We ran r²SCAN on tetragonal Al2OSi (space group #122) (remark: may be too low, without LO-TO splitting) and found that its highest lattice vibrational frequency is 508 1/cm.
When trigonal O14Ru3Sr6 (space group #143) is calculated with r²SCAN, the centroid of the Sr-projected phonon DOS is 135 1/cm, the centroid of the Ru-projected phonon DOS is 223 1/cm and the centroid of the O-projected phonon DOS is 380 1/cm.